Calculated properties

VSi (space group P2$_1$3) | LDA | atomic volume: 12.7 A^3/atom
TaAs (space group R3m) | HSE06 | N(E) within ~0.2 eV of E$_F$: 0.343 states/eV per atom | average Fermi velocity: 3.907 10⁵ m/s
hcp aluminum (space group P6$_3$/mmc), +1.6% strain along the [0001] axis, no transverse cell relaxation | vdW-DF2 (remark: doubtful) | strain energy: 1.020 meV per atom
CaCsSCl (space group R3m) | rVV10 | elastic stiffness c33: 61.30 GPa | elastic stiffness c44: 16.20 GPa | ν (Hill average): 0.285 | aggregate compressional wave velocity V$_P$: 3.968 km/s | polycrystalline transverse sound velocity: 2.177 km/s | Debye temperature Θ$_D$ from the average sound velocity: 230.9 K
SnTiSiGeO$_7$ (space group P1), same cell size and shape as SnHfSiGeO$_7$ | MACE-MPA-0 (machine-learned potential) | minimum optical phonon frequency ω$_{min}$ at the Γ point (imaginary modes negative): 69.10 1/cm
YCoAl$_5$ (space group P4/mmm), same cell size and shape as ScCoAl$_5$ | r²SCAN | N(E) within ~0.2 eV of E$_F$: 0.246 states/eV per atom
MnVCo6Ga4 (space group C2/m) | mBEEF (remark: doubtful) | magnetic moment per atom: 0.60 Bohr magnetons per atom
Ti3Ta2NbMn3Ru3 (space group Cmm2) | PBEsol (remark: without LO-TO splitting) | highest-frequency Γ mode without LO–TO splitting: 338 1/cm
SrZnSbH (space group P3m1) | DD-r²SCANH | theoretical minimum direct band gap: 2.283 eV
HfMoPt4 (space group Pmmm) | HISS | atomic volume: 15.6 A^3/atom
CaN$_6$ (space group P2$_1$/m) | PET-OMat-S (machine-learned potential) (remark: doubtful: the cell is unstable against strain in DFT) | bulk modulus B$_0$: 20 GPa [lab value: CaN6 (Fddd): bulk modulus = 31 GPa]
Co$_4$Al$_3$Ge (space group P4/mmm), -2% equibiaxial strain in (001) | PBEsol+SOC | theoretical band-gap energy: 0.00 eV